DFT results

HSE06 run on ZrNbN2 [Pmma, orthorhombic] finished: density of electronic states g(E) within roughly 0.2 eV on either side of the Fermi level = 0.322 states/eV per atom
PBEsol+DMFT run on TiVO4 [Pnc2] finished: highest long-lived on-site d-electron moment in the paramagnetic (PM) phase = 0.929 Bohr magnetons, largest instantaneous d-shell magnetic moment = 1.535 Bohr magnetons
r²SCAN run on Zr4PtAg [P4/mmm] finished: mass density = 8.931 g cm⁻³, average nearest-neighbor distance = 2.952 Å, cell parameter a = 3.332 Å, length of lattice vector c = 11.18 Å, average distance from the Pt site to its 12 nearest neighbors = 3.034 Å
PBEsol run on K2CaCdSb2 [P-4m2, tetragonal] finished: heat of formation = -0.6 eV/atom